DFT results

| Crystal | Symmetry | Case | Theory | Magnetic moment [μB/atom] |
|---|---|---|---|---|
| Ca2Mg2Fe9O17 | P1 | - | PBE+U | 0.47 |
| LaFe₃Sn₂ intermetallic | P6/mmm | +1.6% biaxial strain in the (0001) plane | RPBE | 1.04 |
| SbVSe₄ | P6̄m2 | - | LDA | 0.10 |
| MnPb₂O₃F | P4/nmm | - | r²SCAN | 0.57 |